First-principles data

formula  space group  method  formation energy referenced to the R-3m phases of Hf<sub>2</sub>IrGa<sub>3</sub> and Zr<sub>2</sub>IrGa<sub>3</sub> [meV per atom]
Ga<sub>3</sub>IrZrHf  R3m, #160  PET-OMat-S (machine-learned potential)  1.275